Calculated properties

We ran HSE on Cl substituting for S in BaCu3S3 (R-3) (1 in 12) (remark: doubtful: the average over energy may be far from the value at the Fermi level itself, and can even change the other way) and found that its density of states within about 0.4 eV of the Fermi energy is 0.391 states/eV per atom.

When PbInGaO4 (Imma, orthorhombic) is calculated with MACE-MPA-0+D3(BJ) (machine-learned potential), the formation enthalpy is -1.68 eV/atom.

Experimentally, Cu3P (P63cm) has a = 6.942 Å (hexagonal). We ran GGA-PBEsol on copper(I) phosphide (P63cm, hexagonal) and found that its length of lattice vector a is 6.854 Å and its unit cell dimension c is 7.099 Å.

When a chlorine-for-oxygen substitution (next to 1 Hf and 1 Zr) in Ba3Hf2ZrO9 (P-3m1, trigonal) (1 out of 18) is calculated with mBEEF (remark: doubtful: it includes the strain energy of another functional's geometry), the substitution energy E_sub is 4.77 eV.

When the (11-20) surface of InNiO3 (R3c, rhombohedral) (t_film = 5.2 Å) is calculated with r2SCAN+rVV10, the ionization energy is 6.54 eV.

When Co2Ga2Ge (P-3m1, trigonal) is calculated with GGA-PBEsol, the elastic stiffness coefficient c33 is 307.5 GPa, the elastic stiffness coefficient c44 is 76.90 GPa, the ν_VRH is 0.290, the vL (polycrystal) is 5.705 km/s, the transverse sound velocity vt of the polycrystalline aggregate is 3.102 km/s and the θD from the mean sound velocity is 435.9 K.

We ran LDA on ordered Hf0.5Ti0.5N (I41/amd, tetragonal) and found that its density of states within about 0.4 eV of the Fermi energy is 0.399 states/eV per atom.

We ran PET-OMAD-S (machine-learned potential) on a neutral palladium vacancy (site 1 of 2) in Zr2Pd3Te10 (P-1, triclinic) (30 atoms per supercell, pure elements as reference) (remark: doubtful: it includes the strain energy of another functional's geometry) and found that its ΔEf is 1.61 eV.

We ran HSE on MgAgZn2 (I-4m2, tetragonal) and found that its density of states within about 0.4 eV of the Fermi energy is 0.208 states/eV per atom.

When the (100) surface of Hf3Si2 (P4/mbm, tetragonal) (t_film = 10.5 Å) is calculated with r²SCAN, the surface energy σ is 2.49 J/m2.

We ran PBEsol+SOC on Te substituting for Cl (site 3 of 4) in SrCl4 (P-1) (1 in 24) (remark: doubtful: the moment doesn't fit the electron count, so bands are partly filled on this k-mesh) and found that its cell spin magnetic moment is 0.774 Bohr magnetons, its maximum local spin moment is 0.309 Bohr magnetons and its maximum absolute site-resolved orbital moment m_orb is 0.109 Bohr magnetons.

We ran r²SCAN on the (001) surface of MnPd10 (C2/m, monoclinic) (t_film = 5.9 Å) (remark: doubtful) and found that its surface energy σ is 1.83 J/m2.